Simulation summary

Calculations on an O atom (neighbours Ga at 1.98 Å (which has 4 O), Zn at 2.03 Å (4 O), Zn at 2.09 Å (4 O), Zn at 2.09 Å (4 O); 2.44 Å from the defect) at an O vacancy holding two H (charge +1; as H2; the missing O was bonded to 2 Ga and 2 Zn; nearest metals Ga at 2.2 Å, Ga at 2.3 Å, Zn at 2.3 Å, Zn at 2.4 Å and Zn at 3.4 Å) in amorphous gallium zinc oxide with an atomic Ga:Zn ratio of 2:1 with r²SCAN (remark: not checked against measurements; a learned potential made the glass; this form is never the stable one in HSE06) yield a ¹⁷O isotropic hyperfine coupling constant of -59.9 MHz, a principal value of A(¹⁷O) with the smallest magnitude of -50.9 MHz, a ¹⁷O hyperfine coupling Ayy (intermediate-magnitude principal value) of -50.9 MHz and a ¹⁷O hyperfine principal value (largest in magnitude) of -77.8 MHz.